Simulation summary

Task: estimate the r2SCAN result for RePt [P63/mmc].
Answer: E_f 0.02 eV/atom

Task: estimate the r2SCAN+rVV10 result for Be2CuGaHg2Te6 [C2].
Answer: E_f -0.30 eV/atom

Q: What does HSEsol give for Ag16CdIn15Se16S15I [P1]?
A: The E_f is -0.52 eV/atom.

Task: estimate the r2SCAN+rVV10 result for ordered Ta0.5Nb0.5S2 [Pm].
Answer: E_f -1.22 eV/atom

Q: What does r2SCAN give for Li4SrCa3Al4N8 [P1]?
A: The E_f is -1.18 eV/atom.

Q: What does r2SCAN+rVV10 give for LiCr4Tc(CO)20(C2HNF2)3(CN)F2 [P1]?
A: The E_f is -0.73 eV/atom.

Q: What does PBEsol give for HfZr2Pd2 [P4/nmm]?
A: The E_f is -0.56 eV/atom.

Task: estimate the r2SCAN+U result for NiO3Sr [P63cm].
Answer: E_f -1.87 eV/atom

Q: What does r2SCAN give for Al2F4S [P42/n]?
A: The E_f is -3.15 eV/atom.

Task: estimate the PBEsol result for Ba4Ge3Sr [I4/mcm].
Answer: E_f -0.56 eV/atom

Q: What does r2SCAN give for Al5Ni29P5 [P4mm]?
A: The E_f is -0.47 eV/atom.

Task: estimate the r2SCAN result for Cu4Ir5Pt6 [P-3m1].
Answer: E_f -0.07 eV/atom

Task: estimate the r2SCAN result for Al4N3Zr6 [C2/m].
Answer: E_f -1.14 eV/atom

Task: estimate the r2SCAN result for Ir11La4 [P-3m1].
Answer: E_f -0.55 eV/atom

Task: estimate the HSE06 result for AuB7Ga24N32 [P1].
Answer: E_f -0.44 eV/atom

Q: What does r2SCAN give for GeLi2MgTe4 [Pmn21]?
A: The E_f is -0.73 eV/atom.